In experiments on InP (F-43m), the band gap is 1.34 eV (zincblende, 300 K, direct). We ran PBEsol+D3 on zincblende InP (F$\bar{4}$3m, #216) and found that its calculated VBM–CBM gap is 0.68 eV.
In experiments on bulk MgSiN2 (Pna21), the band gap is 5.6 eV (X-ray emission and absorption). We ran HSE06 on a (010)-oriented beta-NaFeO2-type MgSiN$_2$ surface (13.0 Å thick film) and found that its calculated VBM–CBM gap is 4.21 eV.